First-principles data

| compound | symmetry | case | method | remark | result |
|---|---|---|---|---|---|
| InP | - | Si incorporated on the In sublattice neighboring Cd incorporated on the In sublattice, in the q = 0 charge state | DFT-r2SCAN | - | net Bader charge of one phosphorus atom located 4.4 Å from the centre of the defect -0.81 e; net Bader charge of one indium atom located 4.6 Å from the centre of the defect 0.82 e; In Bader charge averaged over 4 atoms located 5.4 Å from the center of the defect 0.82 e |
| GaP | - | P vacancy neighboring Te incorporated on the P sublattice, charge +2, atom: P with 4 Ga at 2.31 to 2.39 Å, 3.8 Å from the defect | DFT-r2SCAN | - | ground-state Bader charge of P -0.78 e; Δq<sub>Bader</sub>(P) relative to the pristine bulk 0.02 e |
| P atom inserted into amorphous W<sub>2</sub>C | - | largest-void insertion with ionic relaxation, mean of the per-site values | DFT-r2SCAN | a learned potential made the glass | net Bader charge on P in the relaxed resting position -0.87 e; P Bader volume at the local minimum 14.2 Å³; P magmom, relaxed site 0 μ_B; nearest-neighbour distance from P at its equilibrium position 2.27 angstrom |
| TiSi<sub>2</sub> | Cmcm, no. 63 | P interstitial migration, stable configuration: substitutional P plus the Si it ejects, evaluated at the highest-energy saddle for three-dimensional diffusion, 5 Si and 4 Ti around P, host Si shifted out of lattice positions | DFT-r2SCAN | - | Bader charge on P -1.74 e; P Bader volume 16.8 Å³ |
| clean (111) surface of copper | - | P atom (bonded to 4 O) of intact adsorbed PO(OMe)3, θ = 1.14 nm⁻² | r²SCAN on r²SCAN+rVV10 geometries | the hole is probably overscreened in this small cell | Bader charge on core-ionised P, counting the hole's positive charge 3.42 e; gain in QTAIM electron population of the adsorbate due to the core hole (exaggerates the charge transfer) 0.40 |